Cu8Sn in I4/mmm was studied in r2SCAN meta-GGA, where its lattice constant a equals 7.799 Å and its lattice constant c equals 3.724 Å. Ru at the Pd position (Ru_{Pd}) in L12 FePd3 in Pm-3m (1 in 24) was studied in DFT (PBEsol), where its lattice constant a equals 3.822 Å, its mean distance from the doped site to its 12 nearest neighbours equals 2.682 Å and its change in volume per atom equals -0.290 %. Within DFT (PBEsol), Ta at the Bi position (Ta_{Bi}) in bismuth oxytelluride (Bi2O2Te) in I4/mmm (1 in 10) is found to have a lattice constant a of 3.957 Å, a lattice constant c of 12.46 Å, a mean distance from the doped site to its 4 nearest neighbours of 1.974 Å and a change in volume per atom of -1.821 %. Cu substituting for Co (site 8 of 8) in Ir3Rh5Co8 in P3m1 (4.17% Cu) was studied in r2SCAN meta-GGA, where its lattice constant a equals 2.643 Å, its lattice constant c equals 33.44 Å, its mean distance from the doped site to its 12 nearest neighbours equals 2.588 Å and its change in volume per atom equals 0.092 %. cadmium metastannate (CdSnO3) in R3c was studied in HSE06 hybrid DFT, where its lattice constant a equals 5.515 Å and its lattice constant c equals 14.06 Å. Within r2SCAN meta-GGA, Zr2N in I41/amd is found to have a lattice constant a of 4.523 Å and a lattice constant c of 9.628 Å. Zr3SSe4Te in P3m1 was studied in r2SCAN+D3(BJ), where its lattice constant a equals 3.796 Å and its lattice constant c equals 18.71 Å. Within r2SCAN meta-GGA, Pd at the Si position (Pd_{Si}) in silica (SiO2) in P6322 (1 in 12) is found to have a lattice constant a of 4.995 Å, a lattice constant c of 8.751 Å, a mean distance from the doped site to its 4 nearest neighbours of 1.940 Å and a change in volume per atom of 0.518 %. Within r2SCAN meta-GGA, Pd4Cu3In2 in C2/m is found to have a lattice constant a of 8.255 Å, a lattice constant b of 4.068 Å, a lattice constant c of 8.198 Å, a density of 10.46 g/cm³, a mean distance to the nearest neighbour of 2.646 Å and a β of the conventional cell of 102.7 °. BaAgAuSnSe4 in C2 was studied in r2SCAN meta-GGA, where its lattice constant a equals 10.26 Å, its lattice constant b equals 8.515 Å and its lattice constant c equals 7.022 Å. In2GaP2As in Cm was studied in HSE06 hybrid DFT, where its lattice constant a equals 13.65 Å, its lattice constant b equals 4.105 Å, its lattice constant c equals 5.833 Å, its density equals 4.895 g/cm³, its mean distance to the nearest neighbour equals 2.453 Å and its β of the conventional cell equals 115.1 °. Within r2SCAN+rVV10, P at the Se position (P_{Se}) (site 4 of 4) in Ta3MnSe8 in Imm2 (1 in 16) (remark: not the ground state) is found to have a lattice constant a of 3.488 Å, a lattice constant b of 25.23 Å, a lattice constant c of 5.984 Å, a mean distance from the doped site to its 3 nearest neighbours of 2.387 Å and a change in volume per atom of 0.662 %.